According to DFT-LDA, MnSn2O2Cl2 (C2/m, No. 12) (parallel magnetic moments) has a V/N of 18.5 A^3/atom.
According to r2SCAN meta-GGA, Ag3POS3 (Cm) has a V/N of 20.2 A^3/atom.
At the r2SCAN meta-GGA level, ordered Si0.5Sn0.5 (P4122, No. 91) shows a V/N of 27.0 A^3/atom.
At the DFT (PBEsol) level, PdCuBiSeS (Cmc21) shows a V/N of 20.4 A^3/atom.
According to Stillinger-Weber (force field), ordered CdSe0.25S0.25Te0.5 (I-4, No. 82) has a V/N of 29.9 A^3/atom.
According to r2SCAN+rVV10, HfZr2VTe8 (P2/m) has a V/N of 29.5 A^3/atom.
According to HSE06 hybrid DFT, Nb6CuAsP (P-6, No. 174) ((0001)-plane biaxial strain: +2.4%) has a V/N of 16.7 A^3/atom.
According to r2SCAN meta-GGA, Be2CdZn2Se5 (I-4m2, No. 119) has a V/N of 21.5 A^3/atom.
At the MS0 level, HgIn4P4Te (R3m, No. 160) shows a V/N of 27.4 A^3/atom.
At the HSE06 hybrid DFT level, CrMoAs2 (Pmc21) (at 8 GPa) shows a V/N of 14.2 A^3/atom.
According to SevenNet-l3i5 (machine-learned potential), TiNb5Ir2 (P-4m2, No. 115) has a V/N of 17.2 A^3/atom.
At the DFT (PBEsol) level, Ca2Zr2N5 (P4/mmm, No. 123) shows a V/N of 15.0 A^3/atom.
According to DFT (PBEsol), HgTl2PbBr4 (C2/m, No. 12) ((100)-plane biaxial strain: -0.5%) has a V/N of 32.2 A^3/atom.
According to MACE-MPA-0 (machine-learned potential), Sr6ZnAl (Fmmm, No. 69) has a V/N of 41.7 A^3/atom.
At the MS-PBEl level, Fe2PtAlC (P4/mmm, No. 123) (remark: doubtful: the cell isn't fully relaxed) shows a V/N of 11.8 A^3/atom.
At the r2SCAN meta-GGA level, TiMo2TaSi4 (Pmm2) shows a V/N of 14.9 A^3/atom.